Calculated properties

tetragonal LiLa2AuO2Se2 (P-4m2) by ωB97X -> calculated smallest direct gap 6.906 eV
monoclinic AlInS2Se (Cc) by DFT-r2SCAN -> formation energy -0.95 eV/atom
CdHgSe2 (P-4m2), at 8 GPa by DFT-PBEsol (remark: without LO-TO splitting) -> highest zone-center phonon frequency 227 cm-1
Zr3N2 (R-3m) by DFT-r2SCAN (remark: without LO-TO splitting) -> highest zone-center phonon frequency 481 cm-1